According to DD-r2SCAN, C on the O site in monoclinic hafnia [#14] (lowest formation energy configuration for each q) (remark: the supercell may bias an open shell's anisotropy; not checked against measurements) has a biaxial strain coefficient of the formation energy ((001) plane, tensile strain positive) in charge state +3, Fermi energy at the valence-band maximum of -50 meV/% and a strain derivative of the defect formation energy under uniaxial tension along [100], charge state +3, Fermi level at the VBM of 72 meV/%.
According to HSE, a magnesium divacancy in magnesia [#225] (lowest formation energy configuration for each q) (remark: the pair may not be bound; the supercell may bias an open shell's anisotropy; not checked against measurements) has a biaxial strain coefficient of the defect formation energy ((001) plane, tensile positive), lowest value over all orientations, charge state -3, Fermi energy at the valence-band edge of -160 meV/%, a biaxial strain coefficient of the defect formation energy ((001) plane, tensile positive), highest value over all orientations, charge state -3, Fermi energy at the valence-band edge of -147 meV/%, a minimum ∂E_form/∂ε over orientations, uniaxial tension along [110] with lateral relaxation, charge state -3, Fermi level at E_v of -92 meV/% and a strain coefficient of the formation energy (tension positive) for uniaxial loading along [110] with free lateral relaxation, most positive over orientations, charge -3, Fermi level at E_V of -49 meV/%.
According to r²SCAN, Zn on Al's site in alpha-Al2O3 [R-3c] (in its lowest form at each charge) (remark: the supercell may bias an open shell's anisotropy; not checked against measurements) has a slope of the defect formation energy versus biaxial strain in the (001) plane (tensile positive) for charge state 0 of -112 meV/%, a rate of change of the formation energy with uniaxial-stress tensile strain along [100], q = 0, lowest value over orientations of -53 meV/% and a highest slope of formation energy vs. tensile strain among defect orientations, uniaxial stress along [100], charge 0 of -19 meV/%.
At the DD-r2SCAN level, an Y vacancy defect in cubic yttria (lowest formation energy configuration for each q) (remark: the supercell may bias an open shell's anisotropy; not checked against measurements) shows a minimum dE_f/dε over defect orientations for biaxial tensile strain in the (001) plane, charge state 0 of -91 meV/%, a (dE_f/dε_∥)_max over orientations, (001) biaxial strain, tension positive, q = 0 of 15 meV/%, a rate of change of the formation energy with uniaxial-stress tensile strain along [110], q = 0, lowest value over orientations of -75 meV/% and a highest slope of formation energy vs. tensile strain among defect orientations, uniaxial stress along [110], charge 0 of 88 meV/%.
According to r²SCAN, Co on the Hf site in HZO [#7] (ordered alloy, ground-state structure in each charge state) (remark: the supercell may bias an open shell's anisotropy; not checked against measurements) has a biaxial strain coefficient of the formation energy ((001) plane, tensile strain positive) in charge state -3, Fermi energy at the valence-band maximum of -28 meV/% and a strain derivative of the defect formation energy under uniaxial tension along [100], charge state -3, Fermi level at the VBM of 41 meV/%.
According to DD-r2SCAN, vanadium (V, which isn't a vacancy) on Si's site in beta-Si3N4 [P63/m] (in its lowest form at each charge) (remark: the supercell may bias an open shell's anisotropy; not checked against measurements) has a slope of the defect formation energy versus biaxial strain in the (001) plane (tensile positive) for charge state 0 of -113 meV/%, a rate of change of the formation energy with uniaxial-stress tensile strain along [100], q = 0, lowest value over orientations of -47 meV/% and a highest slope of formation energy vs. tensile strain among defect orientations, uniaxial stress along [100], charge 0 of -18 meV/%.
According to HSE, Tc on the Ga site in IGZO [#10] (cation-ordered cell, minimum-energy defect configuration for every charge state) (remark: the supercell may bias an open shell's anisotropy; not checked against measurements) has a biaxial strain coefficient of the formation energy ((001) plane, tensile strain positive) in charge state +1, Fermi energy at the valence-band maximum of 15 meV/% and a strain derivative of the defect formation energy under uniaxial tension along [100], charge state +1, Fermi level at the VBM of 39 meV/%.
At the HSE level, Cu on Si's site in α-quartz SiO2 [P3221] (in its lowest form at each charge) (remark: the supercell may bias an open shell's anisotropy; not checked against measurements) shows a biaxial strain coefficient of the formation energy ((001) plane, tensile strain positive) in charge state -1, Fermi energy at the valence-band maximum of -50 meV/%, a minimum ∂E_form/∂ε over orientations, uniaxial tension along [100] with lateral relaxation, charge state -1, Fermi level at E_v of -34 meV/% and a strain coefficient of the formation energy (tension positive) for uniaxial loading along [100] with free lateral relaxation, most positive over orientations, charge -1, Fermi level at E_V of -5 meV/%.
According to HSE, a Hf vacancy defect in zircon-type hafnium orthosilicate (lowest formation energy configuration for each q) (remark: a doubtful state; not checked against measurements) has a biaxial strain coefficient of the formation energy ((001) plane, tensile strain positive) in charge state -4, Fermi energy at the valence-band maximum of -193 meV/% and a strain derivative of the defect formation energy under uniaxial tension along [100], charge state -4, Fermi level at the VBM of -92 meV/%.
According to r²SCAN, Ti on the Ge site in argutite (germania) (lowest formation energy configuration for each q) (remark: the supercell may bias an open shell's anisotropy; not checked against measurements) has a biaxial strain coefficient of the formation energy ((001) plane, tensile strain positive) in charge state -1, Fermi energy at the valence-band maximum of -80 meV/% and a strain derivative of the defect formation energy under uniaxial tension along [100], charge state -1, Fermi level at the VBM of -21 meV/%.
At the DD-r2SCAN level, an O vacancy defect in zirconium orthosilicate [#141] (lowest formation energy configuration for each q) (remark: the supercell may bias an open shell's anisotropy; not checked against measurements) shows a biaxial strain coefficient of the formation energy ((001) plane, tensile strain positive) in charge state -1, Fermi energy at the valence-band maximum of -14 meV/%, a minimum ∂E_form/∂ε over orientations, uniaxial tension along [100] with lateral relaxation, charge state -1, Fermi level at E_v of -38 meV/% and a strain coefficient of the formation energy (tension positive) for uniaxial loading along [100] with free lateral relaxation, most positive over orientations, charge -1, Fermi level at E_V of 25 meV/%.
According to DD-r2SCAN, a native O interstitial in monoclinic gallium(III) oxide (lowest formation energy configuration for each q) (remark: the supercell may bias an open shell's anisotropy; not checked against measurements) has a biaxial strain coefficient of the formation energy ((001) plane, tensile strain positive) in charge state +1, Fermi energy at the valence-band maximum of -144 meV/% and a strain derivative of the defect formation energy under uniaxial tension along [100], charge state +1, Fermi level at the VBM of -22 meV/%.
At the r²SCAN level, an oxygen–zirconium divacancy in baddeleyite (zirconium dioxide) (lowest formation energy configuration for each q) (remark: the supercell may bias an open shell's anisotropy; not checked against measurements) shows a biaxial strain coefficient of the formation energy ((001) plane, tensile strain positive) in charge state -3, Fermi energy at the valence-band maximum of -138 meV/% and a strain derivative of the defect formation energy under uniaxial tension along [100], charge state -3, Fermi level at the VBM of -158 meV/%.
According to DD-r2SCAN, Mn on the Si site in sinoite (disilicon dinitride oxide) (lowest formation energy configuration for each q) (remark: the supercell may bias an open shell's anisotropy; not checked against measurements) has a slope of the defect formation energy versus biaxial strain in the (001) plane (tensile positive) for charge state 0 of -85 meV/% and a strain derivative of the defect formation energy under uniaxial tension along [100], charge state 0 of -66 meV/%.
According to DD-r2SCAN, Co on the Ti site in anatase titania (lowest formation energy configuration for each q) (remark: the supercell may bias an open shell's anisotropy; not checked against measurements) has a biaxial strain coefficient of the formation energy ((001) plane, tensile strain positive) in charge state -1, Fermi energy at the valence-band maximum of -54 meV/%, a minimum ∂E_form/∂ε over orientations, uniaxial tension along [100] with lateral relaxation, charge state -1, Fermi level at E_v of -37 meV/% and a strain coefficient of the formation energy (tension positive) for uniaxial loading along [100] with free lateral relaxation, most positive over orientations, charge -1, Fermi level at E_V of -7 meV/%.